DFT results

HSE06 run on hexagonal BN, C_B defect, at the measured lattice, charge 0, spin 1/2, about C3v symmetry, nucleus: B with 3 N at 1.44 to 1.45 Å, 3.54 Å from the atom with the most spin, mean of 3 alike (remark: in a test radical the isotropic part was over 25% off the all-electron value) finished: ¹¹B isotropic HFCC = 0.04 MHz, ¹¹B anisotropic hyperfine constant b (A∥ = a + 2b) = 0.52 MHz
PBEsol on HSE06 geometries run on Si, B_i defect, charge 0, spin 1/2, about Cs symmetry, nucleus: B with 4 Si at 1.98 to 2.14 Å, part of the defect and with the most spin (remark: this charge is never the stable one) finished: ¹¹B isotropic HFCC = 24.5 MHz, ¹¹B anisotropic hyperfine constant b (A∥ = a + 2b) = 15.3 MHz, ¹¹B quadrupolar coupling constant CQ = -1.22 MHz, N↑ − N↓ in the atom's Voronoi cell = 0.262 electrons
r2SCAN on HSE06 geometries run on low quartz (SiO2), B_Si defect, charge 0, spin 1/2, about C1 symmetry, nucleus: B with 3 O at 1.37 Å, part of the defect, 2.39 Å from the atom with the most spin (remark: in a test radical the isotropic part was over 25% off the all-electron value) finished: ¹¹B isotropic HFCC = -0.34 MHz, ¹¹B anisotropic hyperfine constant b (A∥ = a + 2b) = 1.32 MHz
r2SCAN on HSE06 geometries run on 4H-SiC, B_Si-B_C, 4H polytype, charge -1, spin 1/2, on the hexagonal site of Si and the quasi-cubic site of C, about Cs symmetry, nucleus: B with 3 Si at 1.93 to 1.94 Å and 1 B at 2.05 Å, part of the defect and with the most spin (remark: in a test radical the isotropic part was over 25% off the all-electron value) finished: ¹¹B isotropic HFCC = 72.5 MHz, ¹¹B anisotropic hyperfine constant b (A∥ = a + 2b) = 25.5 MHz